First-principles data

antiferroelectric orthorhombic PbHfO<sub>3</sub>, neutral missing O atom; DFT-r2SCAN; M<sub>tot</sub>(with vacancy) − M<sub>tot</sub>(pristine) 0.00 μ_B
Ca<sub>16</sub>Si<sub>3</sub>Sb<sub>2</sub>Te<sub>7</sub> [Pm, No. 6], neutral missing Te atom; r2SCAN+rVV10; M<sub>tot</sub>(with vacancy) − M<sub>tot</sub>(pristine) 0.00 μ_B